Simulation summary

* ruthenium [P63/mmc, No. 194], ordered alloy with rhenium at a site fraction x = 1/16 on the ruthenium sublattice, neutral Ru15Re supercell, space group P-6m2, uniaxial tension along [0001], all other stress components relaxed: r2SCAN [2-1-10] lateral strain at a longitudinal tensile strain of 10.5% -1.8 %, [2-1-10] lateral strain at a longitudinal tensile strain of 11.1% -1.8 %, [2-1-10] lateral strain at a longitudinal tensile strain of 11.4% -1.9 %, [2-1-10] lateral strain at a longitudinal tensile strain of 11.8% -2.0 %, [2-1-10] lateral strain at a longitudinal tensile strain of 12.5% -2.1 %, [2-1-10] lateral strain at a longitudinal tensile strain of 15% -2.6 %
* silicon carbide [F-43m, No. 216], compression ∥ [110], all other σij = 0: r2SCAN [001] lateral strain at a longitudinal compressive strain of 0.8% 0.3 %, [001] lateral strain at a longitudinal compressive strain of 2% 0.7 %, [001] lateral strain at a longitudinal compressive strain of 4% 1.3 %, [001] lateral strain at a longitudinal compressive strain of 6% 2.0 %, [001] lateral strain at a longitudinal compressive strain of 8% 2.6 %, [001] lateral strain at a longitudinal compressive strain of 10% 3.2 %